Computed values

AlInP$_2$ (112) [zincblende (110)] on top of ZnSiAs$_2$ (110), lattice match 3
functional: hybrid DFT (HSE06)
remark: not checked against measurements
valence offset (film less substrate): -0.46 eV
conduction offset (film less substrate): 0.03 eV

P-6m2 GaSe(0001) on Pm-3m SrTiO3(100)
functional: r²SCAN+rVV10 with HSE06 band edges
valence offset (film less substrate): 1.55 eV
conduction offset (film less substrate): 0.00 eV

BeO (10−10) (wurtzite type)/AgMg (110) interface
functional: r²SCAN+rVV10
spacing: 2.27 Å

ferroelectric orthorhombic HfO$_2$ (110) on ZnTe (110)
functional: r²SCAN+rVV10
work of separation: 0.72 J/m²
shortest distance across: 1.90 Å
interface dipole: -1.31 eV

Al(111) on MoC(10−11) (tungsten carbide structure)
functional: r²SCAN+rVV10
spacing: 1.97 Å

Pna21 ZnGeN2(100) on C2/m HgCdO2(100)
functional: r²SCAN+rVV10 with HSE06 band edges
valence offset (film less substrate): 0.49 eV
conduction offset (film less substrate): 1.91 eV

Ru on 3C-SiC(110)
functional: r²SCAN with HSE06 band edges
remark: this method failed its lab check
electron barrier: 0.29 eV
hole barrier: 1.93 eV

YRh$_2$ (100)/monoclinic HfZrO$_4$ (001) [ferroelectric hafnia (100)] interface
functional: r²SCAN+rVV10 with HSE06 band edges
remark: this method failed a lab check: a barrier's change between two metals on one substrate
electron barrier: 1.56 eV
hole barrier: 4.16 eV

Pt$_2$Si (101) on ZrSiSe (001)
functional: r²SCAN+rVV10
work of separation: 0.88 J/m²
shortest distance across: 2.50 Å
contact potential: 0.29 eV

Bi (01-15) on cubic CdS (100)
functional: r²SCAN+rVV10
remark: this method failed a lab check: work of separation
work of separation: 0.37 J/m²

Hf$_2$Si/Si (111) interface, with interfacial La
functional: r²SCAN with HSE06 band edges
remark: this method failed its lab check
electron barrier: 0.45 eV
hole barrier: 0.67 eV

TaN-terminated TaN (0001) (ε-TaN structure)/Ag (111) interface
functional: r²SCAN+rVV10
work of separation: 1.51 J/m²
work of adhesion (at most twice the metal's surface energy): 1.51 J/m²
contact angle: 77 degrees
spacing: 2.38 Å

Sb$_2$Te (0001) on Ca$_3$SiO (110)
functional: r²SCAN+rVV10
shortest distance across: 2.58 Å
interface dipole: 1.84 eV

Ti_Si substitutional defect at the Si(001)-SiO$_2$ interface, abrupt-interface model, areal density 1.69 × 10¹⁴ cm⁻²
functional: hybrid DFT (HSE06)
remark: another sort of site lies lower; energies inside the oxide are probably several eV too high; an idealized interface; this method failed its lab check
energy relative to the main interface site (in place of Si, in the interior of Si): 3.00 eV
energy relative to the main interface site (in place of Si, in the interface): 0.00 eV
energy relative to the main interface site (in place of Si, in the interior of SiO2): 0.28 eV

Sb (0001) on GeS (100)
functional: r²SCAN+rVV10
remark: this method failed a lab check: work of separation
work of separation: 0.35 J/m²

Pm-3m Sr3SnO(110) on Cmc21 Ge2ON2(110)
functional: r²SCAN+rVV10
remark: this method failed a lab check: work of separation
work of separation: 2.29 J/m²

CdTe (110) on SiGe (110)
functional: r²SCAN+rVV10
work of separation: 1.03 J/m²
shortest distance across: 2.49 Å
interface dipole: -0.63 eV

YAg (110)/WO$_3$ (001) interface
functional: r²SCAN+rVV10 with HSE06 band edges
remark: this method failed a lab check: a barrier's change between two metals on one substrate
electron barrier: -0.85 eV
hole barrier: 2.51 eV

TaN-terminated TaN (10−11) (tungsten carbide structure)/NiAl (110) interface
functional: r²SCAN+rVV10
work of separation: 2.73 J/m²
work of adhesion (at most twice the metal's surface energy): 2.73 J/m²
contact angle: 68 degrees
spacing: 2.17 Å

BeCo/β-Ga$_2$O$_3$ (010) interface
functional: r²SCAN with HSE06 band edges
remark: this method failed its lab check
electron barrier: 0.00 eV
hole barrier: 4.19 eV

TiN(111)/Si(111) interface with Al substituted for Si, areal density 1.95 × 10¹⁴ cm⁻²
functional: DFT (r2SCAN)
remark: the reference site may not be converged; a lone dopant may differ; an idealized interface; this method failed its lab check
segregation energy (from the interior of Si): -1.20 eV

Fm-3m InTe(100) on P63/mmc LiO(10-12)
functional: r²SCAN+rVV10
shortest distance across: 2.30 Å
interface dipole: 0.86 eV

PdSi (011) (MnP type)/Sc (0001) interface
functional: r²SCAN+rVV10
spacing: 1.57 Å

tetragonal PbTiO$_3$ (100) on Sb$_2$S$_3$ (101)
functional: r²SCAN+rVV10
work of separation: 0.55 J/m²
shortest distance across: 2.16 Å
interface dipole: -1.16 eV